First-principles data

At the PBEsol ΔSCF on r2SCAN+rVV10 geometries level, a surface O atom (bonded to H and 2 Hf, and to Ta of the adsorbate; donating an H bond to O; 0.5 Å below the adsorbate-free surface's top heavy atom) beside the adsorbed product of the step O-H* + Ta(NMe2)5 → O-Ta(NMe2)4* + HNMe2 on hydroxylated monoclinic HfO2(001) surface (7.6 bridging OH/nm²) (coverage = 0.95/nm2) (remark: its lab check passed, but had no case like this; the product may have lower forms) shows a core-level O 1s binding energy (from the vacuum level of the adsorbate-free surface, calibrated to one measured line) of 536.72 eV and a core-level O 1s binding-energy shift (relative to the substrate's own line) of 1.32 eV.